Computed values

We ran harmonic transition-state theory on optB88-vdW//rev-vdW-DF2 on the H-transfer step from adsorbed CH2C(CH2)CH2O to the Ru(10-11) surface, CH2C(CH2)CH2O* → CH2C(CH2)CHO* + H* (remark: the same calculation in rev-vdW-DF2 missed its lab check on barriers; the saddle is mainly another motion than the bond's breaking) and found that its log10 of the forward rate constant in s⁻¹ (200 °C) is 8.9, its log10 of the forward rate constant in s⁻¹ (300 °C) is 9.6, its log10 of the forward rate constant in s⁻¹ (400 °C) is 10.1 and its log10 of the backward rate constant in s⁻¹ (300 °C, per site at unit coverages) is 3.9.
We ran harmonic transition-state theory on optB88-vdW//rev-vdW-DF2 on the reaction CH3OH* + O* → CH3O* + OH* on Mo(321) (remark: the same calculation in rev-vdW-DF2 missed its lab check on barriers; a lower minimum lies just before the saddle; no saddle was found on the path) and found that its log10 of the forward rate constant in s⁻¹ (200 °C, per site at unit coverages) is 13.0, its log10 of the forward rate constant in s⁻¹ (300 °C, per site at unit coverages) is 13.1 and its log10 of the forward rate constant in s⁻¹ (400 °C, per site at unit coverages) is 13.1.